{"formula": "a-InGaZnO (In:Ga:Zn = 2:1:2)", "case": "O atom (bonded to 2 In, 1 Ga and 1 Zn; 2.96 Å from the defect) at interstitial H (charge +1; as a hydroxyl; nearest metals In at 2.5 Å, In at 2.5 Å, In at 2.7 Å, Zn at 3.0 Å and In at 3.3 Å)", "xc": "LAK on r2SCAN geometries", "remark": "such values missed their lab check; a learned potential made the glass", "oxygen-17 quadrupolar coupling C_Q [MHz]": 3.39}
{"formula": "a-InGaZnO (In:Ga:Zn = 2:1:3)", "case": "O atom (bonded to 1 In, 1 Ga and 2 Zn; 3.05 Å from the defect) at an O vacancy holding one H (charge -1; as H on metal; the missing O was bonded to 2 In, 1 Ga and 1 Zn; nearest metals In at 2.0 Å, In at 2.2 Å, Zn at 2.5 Å, Ga at 3.0 Å and Zn at 3.1 Å)", "xc": "LAK on r2SCAN geometries", "remark": "such values missed their lab check; a learned potential made the glass; metals trap two of the electrons, and in HSE06 such forms are almost never as stable as charge +1", "oxygen-17 quadrupolar coupling C_Q [MHz]": 1.55}
{"formula": "amorphous Ga-Zn oxide (Ga:Zn = 5:1)", "case": "O atom (bonded to 3 Ga; 3.26 Å from the defect) at interstitial H (charge -1; as a hydroxyl; nearest metals Ga at 2.4 Å, Ga at 2.6 Å, Zn at 2.6 Å, Ga at 2.7 Å and Zn at 2.9 Å)", "xc": "LAK on r2SCAN geometries", "remark": "such values missed their lab check; a learned potential made the glass; metals trap two of the electrons; includes a lasting rearrangement of the glass", "oxygen-17 quadrupolar coupling C_Q [MHz]": 4.92}
{"formula": "a-InGaZnO4 at a low density of 5.24 g/cm³", "case": "O atom (bonded to 2 In and 1 Ga; 2.86 Å from the defect) at an O vacancy with one H 2.8 Å away (charge -1; as H on metal; the missing O was bonded to 2 Ga and 2 Zn; the metals nearest to the vacant site are Ga at 1.5 Å, Ga at 1.6 Å, Zn at 2.5 Å, Zn at 2.8 Å and Ga at 3.6 Å)", "xc": "HSE06 on r2SCAN geometries", "remark": "such values missed their lab check; a learned potential made the glass; metals trap two of the electrons, and in HSE06 such forms are almost never as stable as charge +1", "oxygen-17 quadrupolar coupling C_Q [MHz]": 4.81}
{"formula": "a-GaZnO (Ga:Zn = 2:1)", "case": "O atom (bonded to 2 Ga and 1 Zn; 1.91 Å from the defect) at interstitial H (charge +1; as a hydroxyl; nearest metals Zn at 2.4 Å, Ga at 2.4 Å, Ga at 2.6 Å, Zn at 2.6 Å and Ga at 2.8 Å)", "xc": "r²SCAN", "remark": "such values missed their lab check; a learned potential made the glass; includes a lasting rearrangement of the glass", "oxygen-17 quadrupolar coupling C_Q [MHz]": 5.23, "quadrupolar asymmetry parameter ηQ": 0.24}
{"formula": "amorphous In-Zn oxide (In:Zn = 1:3)", "case": "O atom (of a hydroxyl; neighbours Zn at 2.01 Å (which has 4 O), In at 2.10 Å (5 O), In at 2.54 Å (6 O); H at 0.997 Å; 1.0 Å from the defect) at interstitial H (charge +1; as a hydroxyl; nearest metals Zn at 2.3 Å, Zn at 2.5 Å, In at 2.8 Å, In at 2.8 Å and In at 3.0 Å)", "xc": "LAK on r2SCAN geometries", "remark": "such values missed their lab check; a learned potential made the glass; includes a lasting rearrangement of the glass", "oxygen-17 quadrupolar coupling C_Q [MHz]": -4.70, "quadrupolar asymmetry parameter ηQ": 0.46}
{"formula": "a-InZnO (In:Zn = 1:1)", "case": "O atom (bonded to 2 In and 2 Zn; 3.25 Å from the defect) at interstitial H (charge -1; as a hydroxyl; nearest metals In at 2.5 Å, In at 2.5 Å, In at 2.7 Å, Zn at 2.8 Å and In at 2.9 Å)", "xc": "r²SCAN", "remark": "such values missed their lab check; a learned potential made the glass; it may ionize in a larger cell; metals trap two of the electrons, and in HSE06 such forms are almost never as stable as charge +1", "oxygen-17 quadrupolar coupling C_Q [MHz]": 2.53, "quadrupolar asymmetry parameter ηQ": 0.14}
{"formula": "a-InGaO (In:Ga = 3:1)", "case": "O atom (bonded to 1 In and 2 Ga; 3.34 Å from the defect) at an O vacancy (charge 0; the missing O was bonded to 3 In and 1 Ga; nearest metals In at 1.5 Å, In at 2.4 Å, Ga at 2.5 Å, In at 2.6 Å and In at 2.8 Å)", "xc": "r²SCAN", "remark": "such values missed their lab check; a learned potential made the glass; it may ionize in a larger cell; includes a lasting rearrangement of the glass", "oxygen-17 quadrupolar coupling C_Q [MHz]": 5.72, "quadrupolar asymmetry parameter ηQ": 0.07}
{"formula": "non-crystalline In2O3", "case": "O atom (bonded to 4 In; 3.73 Å from the defect) at an O vacancy (charge +2; the missing O was bonded to 3 In; nearest metals In at 2.3 Å, In at 2.3 Å, In at 2.6 Å, In at 3.0 Å and In at 3.5 Å)", "xc": "LAK on r2SCAN geometries", "remark": "such values missed their lab check; a learned potential made the glass; includes a lasting rearrangement of the glass", "oxygen-17 quadrupolar coupling C_Q [MHz]": -1.66}
{"formula": "amorphous In-Ga oxide (In:Ga = 1:1)", "case": "O atom (bonded to 1 In and 2 Ga; 2.60 Å from the defect) at an O vacancy (charge +2; the missing O was bonded to 1 In and 2 Ga; nearest metals Ga at 1.8 Å, Ga at 2.3 Å, In at 2.5 Å, In at 3.1 Å and In at 3.4 Å)", "xc": "r²SCAN", "remark": "such values missed their lab check; a learned potential made the glass", "oxygen-17 quadrupolar coupling C_Q [MHz]": 5.33, "quadrupolar asymmetry parameter ηQ": 0.04}
{"formula": "a-InGaZnO (In:Ga:Zn = 3:1:1)", "case": "O atom (bonded to 2 In and 1 Ga; 3.06 Å from the defect) at an O vacancy with one H 3.6 Å away (charge -1; as H on metal; the missing O was bonded to 3 In; the metals nearest to the vacant site are Ga at 1.7 Å, In at 1.7 Å, In at 2.3 Å, In at 3.1 Å and In at 3.1 Å)", "xc": "HSE06 on r2SCAN geometries", "remark": "such values missed their lab check; a learned potential made the glass; it may ionize in a larger cell; metals trap two of the electrons, and in HSE06 such forms are almost never as stable as charge +1", "oxygen-17 quadrupolar coupling C_Q [MHz]": 5.23}
{"formula": "a-GaZnO (Ga:Zn = 1:2)", "case": "O atom (bonded to 2 Ga and 2 Zn; 3.00 Å from the defect) at an O vacancy holding one H (charge +1; as H on metal; the missing O was bonded to 4 Zn; nearest metals Zn at 1.7 Å, Zn at 1.9 Å, Zn at 2.1 Å, Zn at 2.4 Å and Zn at 3.4 Å)", "xc": "r²SCAN", "remark": "such values missed their lab check; a learned potential made the glass", "oxygen-17 quadrupolar coupling C_Q [MHz]": -3.69, "quadrupolar asymmetry parameter ηQ": 0.41}
{"formula": "a-InGaO (In:Ga = 1:5)", "case": "O atom (bonded to 1 In and 2 Ga; 3.61 Å from the defect) at an O vacancy with two H 3.9 and 4.1 Å away (charge 0; as two H on metals; the missing O was bonded to 3 Ga; the metals nearest to the vacant site are Ga at 2.1 Å, Ga at 2.1 Å, Ga at 2.8 Å, Ga at 2.9 Å and Ga at 2.9 Å)", "xc": "r²SCAN", "remark": "such values missed their lab check; a learned potential made the glass; includes a lasting rearrangement of the glass", "oxygen-17 quadrupolar coupling C_Q [MHz]": 4.83, "quadrupolar asymmetry parameter ηQ": 0.86}
{"formula": "a-InGaZnO (In:Ga:Zn = 3:2:1)", "case": "O atom (bonded to 1 In, 2 Ga and 1 Zn at 1.86 to 2.22 Å), defect-free, quenched sample 4", "xc": "LAK on r2SCAN geometries", "remark": "such values missed their lab check; a learned potential made the glass", "oxygen-17 quadrupolar coupling C_Q [MHz]": 2.45}
{"formula": "a-InGaZnO (In:Ga:Zn = 5:1:3)", "case": "O atom (bonded to 3 In and 1 Zn; 3.58 Å from the defect) at interstitial H (charge -1; as H on metal; nearest metals Zn at 1.7 Å, In at 1.9 Å, In at 2.7 Å, In at 3.3 Å and Ga at 3.3 Å)", "xc": "LAK on r2SCAN geometries", "remark": "such values missed their lab check; a learned potential made the glass; usually not the lowest form at this charge", "oxygen-17 quadrupolar coupling C_Q [MHz]": 1.53}
{"formula": "a-InGaZnO (In:Ga:Zn = 1:4:1)", "case": "O atom (bonded to 2 Ga and 1 Zn at 1.82 to 2.06 Å), defect-free, quenched sample 8", "xc": "r2SCAN with semicore states", "remark": "such values missed their lab check; a learned potential made the glass", "oxygen-17 quadrupolar coupling C_Q [MHz]": 6.05}